1. LaBr2F (#194): r2SCAN+rVV10 hole eff. mass (ab plane) 2.7 m_e, hole mass parallel to the c-axis 0.53 m_e
2. SrHfBr6 (#12): r2SCAN+rVV10 effective mass of holes at 3° to the c-axis 3.1 m_e, hole eff. mass (b direction) 3.6 m_e, effective mass of holes at 3° to the bc-plane normal 6.2 m_e
3. tetragonal double perovskite Sr2GaSbO6: r²SCAN hole eff. mass (ab plane) 2.6 m_e, hole mass parallel to the c-axis 1.1 m_e
4. CePuO4 (#166): r²SCAN hole eff. mass (ab plane) 9.1 m_e, hole mass parallel to the c-axis 1.6 m_e
5. KNa3Ag2As2 (Pm): r²SCAN hole eff. mass (b direction) 0.51 m_e, effective mass of holes at 11° to the c-axis 1.1 m_e, effective mass of holes at 11° to the bc-plane normal 2.0 m_e
6. SrYGa (#62): r²SCAN hole eff. mass (b direction) 0.19 m_e, hole mass parallel to the c-axis 1.1 m_e, hole effective mass along [100] 2.2 m_e
7. KCrGeSe3 (P21/m): r2SCAN+rVV10 hole eff. mass (b direction) 0.24 m_e, mh* at 5° from [101] 1.6 m_e, mh* at 18° from [10−1] 3.3 m_e
8. indium(III) selenide (In2Se3) (#44): r2SCAN+rVV10 hole effective mass along [100] 0.37 m_e, hole mass parallel to the c-axis 1.8 m_e, hole eff. mass (b direction) 8.2 m_e
9. LiMoO2 (#12): r2SCAN+U hole band mass in a direction inclined at 5° to [100] 2.9 m_e, hole eff. mass (b direction) 6.3 m_e, hole eff. mass (5° from ab-plane normal) 15 m_e
10. manganese(III) fluoride (MnF3) (#136): r2SCAN+U hole eff. mass (ab plane) 1.3 m_e
11. CsMnZr6I14 (Cmce): r2SCAN+rVV10 hole mass parallel to the c-axis 10 m_e, hole eff. mass (b direction) 15 m_e, hole effective mass along [100] 26 m_e
12. C2H5N2Cl (#36): r2SCAN+rVV10 hole mass parallel to the c-axis 2.9 m_e, hole effective mass along [100] 20 m_e
13. InSnF4 (#2): r²SCAN effective mass of holes at 6° to the b-axis 0.72 m_e, hole band mass in a direction inclined at 7° to [100] 1.5 m_e, hole eff. mass (5° from ab-plane normal) 7.9 m_e
14. K2CrP2S7 (#12): r2SCAN+rVV10 hole eff. mass (b direction) 0.88 m_e, hole eff. mass (4° from ab-plane normal) 9.5 m_e
15. Y3BiO3 (#12): r²SCAN hole eff. mass (b direction) 0.10 m_e, hole eff. mass (19° from ab-plane normal) 1.9 m_e, hole band mass in a direction inclined at 19° to [100] 9.3 m_e
16. C14H20CoSi2 (#4): r2SCAN+rVV10 hole mass parallel to the c-axis 49 m_e
17. Ba2TeS4 (#11): r2SCAN+rVV10 mh* at 5° from [101] 0.66 m_e, mh* at 19° from [10−1] 5.0 m_e, hole eff. mass (b direction) 10 m_e
18. NaYVO4F (#12): r²SCAN hole eff. mass (8° from ab-plane normal) 5.5 m_e, hole eff. mass (b direction) 11 m_e, hole band mass in a direction inclined at 8° to [100] 16 m_e
19. K3PH6 (Cmc21): r²SCAN hole eff. mass (b direction) 1.3 m_e, hole mass parallel to the c-axis 3.8 m_e, hole effective mass along [100] 18 m_e
20. GaBrCl (#12): r2SCAN+rVV10 mh* at 18° from [10−1] 0.56 m_e, mh* at 17° from [101] 2.4 m_e, hole eff. mass (b direction) 5.4 m_e
21. RhPoCl (#12): r2SCAN+rVV10 hole band mass in a direction inclined at 14° to [100] 0.56 m_e, hole eff. mass (b direction) 2.6 m_e, hole eff. mass (14° from ab-plane normal) 3.4 m_e
22. AgCu2SiF8 (#2): r²SCAN mh* at 16° from [110] 44 m_e
23. Ag2Sc2NpS6 (#12): r²SCAN effective mass of holes at 17° to the c-axis 0.97 m_e, effective mass of holes at 17° to the bc-plane normal 1.6 m_e, hole eff. mass (b direction) 1.8 m_e
24. Cs4Li2BiSb (P-6m2): r2SCAN+rVV10 hole eff. mass (ab plane) 1.8 m_e, hole mass parallel to the c-axis 5.3 m_e
25. Ba3Ce2ZrAs6 (C2/m): r2SCAN+rVV10 hole eff. mass (b direction) 0.81 m_e, hole effective mass along [100] 0.81 m_e, mh* (⊥ ab plane) 1.3 m_e
26. C10H20N2O3 (#1): r2SCAN+rVV10 hole band mass in a direction inclined at 26° to [100] 37 m_e
27. LiAcOBr2 (#129): r²SCAN hole eff. mass (ab plane) 2.4 m_e, hole mass parallel to the c-axis 4.8 m_e
28. BiCrPaO5 (#15): r2SCAN+U hole eff. mass (b direction) 5.5 m_e, hole band mass in a direction inclined at 13° to [100] 8.6 m_e, hole eff. mass (13° from ab-plane normal) 13 m_e
29. Zn2CrWO6 (P21/c): r2SCAN+U hole eff. mass (6° from ab-plane normal) 12 m_e, mh* perpendicular to that direction 2.2 m_e
30. Rb2LiNiF6 (#139): r2SCAN+U hole eff. mass (ab plane) 4.9 m_e, hole mass parallel to the c-axis 1.4 m_e
31. NpSe2Cl2 (C2/m): r2SCAN+rVV10 mh* at 3° from [101] 1.8 m_e, mh* at 3° from [10−1] 8.3 m_e, hole eff. mass (b direction) 14 m_e
32. NaPH2Se2 (#12): r2SCAN+rVV10 hole eff. mass (b direction) 0.44 m_e, effective mass of holes at 6° to the c-axis 3.0 m_e, effective mass of holes at 6° to the bc-plane normal 7.2 m_e